Computed values

Ti3CuN [Pm-3m]; r2SCAN; shear modulus: 111 GPa; tensile modulus: 276 GPa; Poisson's ratio ν: 0.25; ρ: 5.49 g/cc; bulk modulus under hydrostatic loading: 182 GPa; universal anisotropy index A^U: 0.24